Computed values

With harmonic transition-state theory on optB88-vdW//rev-vdW-DF2, we obtain for SiClI<sub>3</sub>(ads) → SiClI<sub>2</sub>(ads) + I(ads) on Si-terminated NiSi<sub>2</sub>(111) (remark: the same calculation in rev-vdW-DF2 missed its lab check on barriers) a 200 °C forward rate constant, log10(k/s⁻¹) of 10.4, a 300 °C forward rate constant, log10(k/s⁻¹) of 10.9, a 400 °C forward rate constant, log10(k/s⁻¹) of 11.2, a log10 k<sub>b</sub> (s⁻¹ per site, unit coverages) at 300 °C of -0.4 and a log10 of the probability of reaction per surface impingement from the gas at 300 °C of -0.1.